DFT results

a (001) superlattice of perovskite SrTiO3 and LaAlO3, 1 and 1 cation planes in turn, stress-free by HSE06 on r2SCAN+rVV10 geometries (remark: not checked against measurements) -> energy with respect to 0.5 SrTiO$_{3}$ + 0.5 LaAlO$_{3}$ in their perovskite phases 36.0 meV per formula unit